r2SCAN+rVV10 gives Ga2Al7As9 (P63cm) a volumetric mass density of 4.08 g/cm³, an energy relative to competing phases of 4 meV per atom and a cohesive energy E_c of 3.89 eV atom⁻¹. DFT (r2SCAN) gives AuScO2 (R-3m) a net magnetization of 0.0 μB/atom. isotropic Eliashberg theory in PBEsol predicts that rock-salt TiN (Fm-3m) has an isotropic Migdal–Eliashberg critical temperature of 8.6 K. As measured, TiN (Fm-3m) has a superconducting temperature of 5.6 K (rock-salt (B1)). r2SCAN+U, with HSE06's ε∞ gives KFeO2 (Pna21) a frequency of the highest optical mode at the Γ point (LO–TO splitting included) of 767 cm^-1. hybrid DFT (HSE06) gives BeB2CN4 (Pmmn) a computed bandgap of 3.9 eV. DFT (r2SCAN) gives a (100)-oriented PtGaIrSiS2 surface (P21) an ionisation energy of 5.6 eV. ensemble Monte Carlo (on r2SCAN's valleys corrected by HSE06) gives BeInAlS4 (I-4) (bands: hse06, direction: fastest, kelvin: 300, field: 100, length: 50) a maximum of the electron velocity–field curve of 1.47 10⁷ cm/s, an electric field to reach 90% of the maximum electron drift velocity of 110 kV/cm, a drop in electron drift velocity from its peak to its value at twice the peak field of 17 %, an electron drift velocity at 100 kV/cm of 1.27 10⁷ cm/s, an electron ⟨E⟩ at 100 kV/cm of 0.086 eV and an average electron velocity over the first 50 nm at 100 kV/cm of 1.21 10⁷ cm/s. r2SCAN with the coupling to phonons predicts that Ti4GaN2 (Cmcm) has a γ (r2SCAN) of 9.75 mJ/(mol K²).